First-principles data

gas-phase ion-pair formation e⁻ + Co(NMe2) → Co⁺ + NMe2⁻ + e⁻; ωB97M-V//ωB97X-D3(BJ) (remark: not checked against measurements; a ground state's spin is unsure; spin-contaminated); thermochemical threshold energy at 0 K 9.21 eV
the gas-phase dissociative electron attachment e⁻ + Y(OMe) → Y + OCH3⁻; CCSD(T)//ωB97X-D3(BJ) (remark: not checked against measurements; an atom's spin-orbit lowering may be too small); thermochemical threshold energy at 0 K 3.77 eV
gas-phase electron-impact dissociative ionization Ru(CO)₃(OH₂) + e⁻ → H₂O⁺ + Ru(CO)₃ + 2e⁻; r2SCAN-D4//ωB97X-D3(BJ) (remark: not checked against measurements); thermochemical threshold energy at 0 K 13.37 eV
the gas-phase dissociative ionization e⁻ + pyrrole → C4H4N⁺ (SMILES C1=C[N]C=C1) + H + 2 e⁻; CCSD(T)//ωB97X-D3(BJ) (remark: a ground state's spin is unsure); thermochemical threshold energy at 0 K 13.09 eV
the gas-phase dissociative electron attachment e⁻ + SeF3 → SeF2⁻ + F; ωB97M-V//ωB97X-D3(BJ) (remark: not checked against measurements); thermochemical threshold energy at 0 K 0.57 eV
gas-phase electron-impact dissociative ionization HfCl₂(NH₂) + e⁻ → NH₂⁺ + HfCl₂ + 2e⁻; r2SCAN-D4//ωB97X-D3(BJ) (remark: not checked against measurements); thermochemical threshold energy at 0 K 15.73 eV
PbCl₃⁻ + Cl dissociation channel of electron attachment to an isolated PbCl₄ molecule; ωB97M-V//ωB97X-D3(BJ) (remark: not checked against measurements); thermochemical threshold energy at 0 K -2.22 eV
the gas-phase dissociative electron attachment e⁻ + HfEt → Hf + C2H5⁻; ωB97M-V//ωB97X-D3(BJ) (remark: not checked against measurements; an atom's spin-orbit lowering may be too small); thermochemical threshold energy at 0 K 2.95 eV